First-principles data

Q: What does r²SCAN give for the (10-110) surface of Sc5SeS4 (R-3m)?
A: The ΔE$_{ads}$ of undissociated H$_2$ at the r²SCAN level is -0.11 eV.

Task: estimate the r²SCAN result for Al$_8$C$_7$Hf (10$\bar{1}$4) (R$\bar{3}$m, No. 166).
Answer: ΔE$_{ads}$ of undissociated H$_2$ at the r²SCAN level -0.10 eV